DFT results

With PBEsol, we obtain for YSc5GaN7 (Cm) (+1.6% biaxial strain in the (001) plane) a calculated band gap Eg of 0.1 eV.